First-principles data

## Mn2 Nb1 V1(110) surface [P4/mmm], d_slab = 4.1 Å
PBEsol+DMFT results
highest long-lived on-site d-electron moment in the paramagnetic (PM) phase: 0.667 Bohr magnetons
max. instantaneous d moment: 2.135 Bohr magnetons
quasiparticle mass renormalisation: 1.571

## O1 Sc6 [P-31m], V_Sc^{×} center, 28 atoms per supercell
PBEsol results
N(E) within ~0.4 eV of EF: 1.426 states/eV per atom

## Bi1 Ca2 K2 Sb1 [P4mm], Te_Bi center, 1 out of 4
r2SCAN+D3(BJ)-ATM results
remark: doubtful: the moment doesn't fit the electron count, so bands are partly filled on this k-mesh
net spin magnetic moment per cell: 0.758 Bohr magnetons
largest local spin magnetic moment μ_spin: 0.039 Bohr magnetons

## Co4NiAl5 [P4/mmm]
MACE-MPA-0 (machine-learned potential) results
elastic stiffness constant C44: 132.7 GPa
VRH Poisson's ratio: 0.261
longitudinal acoustic velocity (polycrystalline average): 7.288 km s⁻¹
aggregate shear-wave velocity VS: 4.144 km s⁻¹
Debye temperature from elastic wave velocities: 604.8 K

## Al3 Nb1 Ru6 Ti2 [P-3m1]
PBEsol results
lowest zone-center optical phonon frequency (negative if imaginary): 103.0 cm-1

## In1 Li1 Se2(10-10) surface [R-3m], d_slab = 7.9 Å
PBEsol results
vacuum work function: 5.23 eV

## AlB4N5 [Imm2]
HSE06 results
calculated width of the largest electronic gap close to EF: 4.641 eV
calculated energy of the lowest unoccupied state relative to the highest occupied state: 4.641 eV

## Co1 Fe1 [Pm-3m]
PBEsol results
μ_orb of the most magnetic element: 0.055 Bohr magnetons

## NaMoF6 [Fm-3m], (001) surface, 4.2 Å film
HSE06 results
remark: doubtful: this k-mesh is coarse for a metal
conduction band minimum below the vacuum level: 5.00 eV

## Cr2 N1 Rh1 [P-6m2], V_Cr^{×} center, 36 atoms per supercell
SOGGA results
N(E) within ~0.4 eV of EF: 0.953 states/eV per atom

## Co6 Fe5 Ga1 [Immm]
r²SCAN results
lattice parameter along the a axis: 4.016 Å
unit-cell edge length b: 5.686 Å
unit cell dimension c: 12.07 Å

## alpha-NbPd3, Mg_Pd center (site 2 of 2), 1 out of 27
r²SCAN results
substitution energy: 0.55 eV

## C1 Ge8 Sn5 [Cm], V_Ge^{×} center (site 3 of 8), 42 atoms per supercell
PBEsol results
N(E) within ~0.4 eV of EF: 0.215 states/eV per atom

## Cu1 Sr1 [Pnma], Sr_i^{×} center, 32 atoms per supercell
r2SCAN+SOC results
N(E) within ~0.4 eV of EF: 0.564 states/eV per atom

## K2 O3 Ti1 [Cmcm], vanadium replacing titanium, 1 out of 6
r²SCAN results
remark: doubtful
calculated width of the largest electronic gap close to EF: 2.416 eV

## F1 Se1 Zn1(100) surface [C2], d_slab = 6.8 Å
r2SCAN+D3(BJ)-ATM results
remark: doubtful: it includes the strain energy of another functional's geometry
γ_surf: 0.18 J m⁻²

## BaSrCa6Se8 [Imm2]
LDA results
remark: doubtful: it includes the strain energy of another functional's geometry
BaCa3Se4–SrCa3Se4 mixing energy (Imma endmembers as reference): 4.798 meV per atom

## Na1 Rb1 S1(100) surface [P4/nmm], d_slab = 4.7 Å
sX-LDA results
calculated min. direct gap: 1.956 eV

## Ti2Pd2In [P4/mbm], (100) surface, 7.4 Å film
SOGGA results
remark: doubtful: it includes the strain energy of another functional's geometry
γ_surf: 2.02 J m⁻²

## CuC4N2H4Cl2, ultrathin sheet
PBEsol+SOC results
conduction band minimum below the vacuum level: 4.89 eV

## YSc4N5 [C2/m], (100) surface, 4.6 Å film
PBEsol results
calculated band gap Eg: 0.00 eV

## Cs2CdSnCl6 [Fm-3m]
DSH+SOC results
calculated width of the largest electronic gap close to EF: 3.726 eV
calculated energy of the lowest unoccupied state relative to the highest occupied state: 3.726 eV

## C1 Ga1 Ti3 [R-3m], Ge_Ga center, 1 out of 7
LDA results
N(E) within ~0.4 eV of EF: 0.721 states/eV per atom

## Pt3SnSeS7 [Cm], neutral S vacancy (site 4 of 7), 24-atom cell, from the pure elements
r2SCAN+rVV10 results
defect formation enthalpy ΔHf: 2.42 eV

## Ag1 Ti2 [I4/mmm], Sb_Ag center, 1 out of 9
OFR2 results
N(E) within ~0.4 eV of EF: 0.887 states/eV per atom

## Sn3S4Se2, sheet
rSCAN results
conduction band minimum below the vacuum level: 5.26 eV

## In1 Ir4 Se8 [F-43m]
PBEsol results
volume per atom: 22.8 Å³ per atom

## Ag2 Ga1 [P2/m]
PET-MAD-S 1.6 (machine-learned potential) results
volume per atom: 17.0 Å³ per atom

## ordered In0.5Al0.5S(010) surface [Ima2], d_slab = 13.5 Å
r²SCAN results
conduction band minimum below the vacuum level: 3.75 eV

## La4Pt3Cu [Pmm2], Pd substituting for Pt (site 3 of 3), 1 in 12
WC results
remark: doubtful: it includes the strain energy of another functional's geometry
substitution energy: 0.67 eV

## double perovskite Ca2NiWO6, Pt_Ni center, 1 out of 4
r²SCAN results
substitution energy: 3.68 eV

## Cr4 Hf1 Nb1 [F-43m], vanadium replacing chromium, 1 out of 16
r2SCAN+rVV10 results
N(E) within ~0.4 eV of EF: 0.604 states/eV per atom